First-principles data

Sc2S3 [Fddd], +2.4% biaxial strain in the (001) plane / SevenNet-l3i5 (machine-learned potential) / energy difference ΔE with respect to the unstrained lattice 8.060 meV atom⁻¹ / mean biaxial stress (tension positive) 2.414 GPa
Ag₃Pt₂ [R3̄m] / PBEsol / average DOS within approximately ±0.2 eV of the Fermi level 0.375 states/eV per atom
Al₆NiPtTi₄ [Imm2], (001) plane strained biaxially by +1% / r²SCAN / cell volume per atom 15.2 Å³/atom
Be₂Sn₃Se₄Te [R3m], fixed Cd₃Be₂Se₄Te cell / r²SCAN / average DOS within approximately ±0.2 eV of the Fermi level 0.261 states/eV per atom